Calculated properties

Within PBEsol, K2NaIrH6 (Fm-3m) is found to have a static ε_r of 8.8. Within r2SCAN, MgZrPbO5 (P-1) is found to have a static ε_r of 24.5.